{"formula": "hydroxylated SiO2(101) in the α-cristobalite phase with 4.9 single (Q³) silanol sites per nm²", "case": "reaction O-H* + HfCl4 → O-HfCl3* + HCl at a full inhibitor layer of (dimethylamino)trimethylsilane (bound by SiMe3(NMe2) + H* → SiC3H9* + C2H7N; 2.5 per nm²), less one molecule per cell,, 1.63 nm² periodic slab model", "xc": "rev-vdW-DF2//r2SCAN+rVV10", "remark": "not checked against measurements; from a constrained structure, not a true saddle", "transition-state energy (relative to the separated reactants) [eV]": -0.30, "activation barrier (from the adsorbed state) [eV]": 0.61, "shift of the transition-state energy by the inhibitor (inhibited less uninhibited surface, each at its best site) [eV]": 0.33}
{"formula": "amorphous HfO2 with 6.7×10¹⁴ OH/cm²", "case": "reaction HfCl4 → HfCl3* + Cl* at a full inhibitor layer of FC6H4NH2 (bound by FC6H4NH2 + OH* → C6H5NF* + H2O; 3.3 per nm²), 1.19 nm² periodic slab model", "xc": "rev-vdW-DF2//r2SCAN+rVV10", "remark": "not checked against measurements; one patch of a glass that a learned potential made; the top may be a constrained point on the way into the layer; the top of the way in, as none of the reaction's own was located", "transition-state energy (relative to the separated reactants) [eV]": 0.42, "shift of the transition-state energy by the inhibitor (inhibited less uninhibited surface, each at its best site) [eV]": 2.18}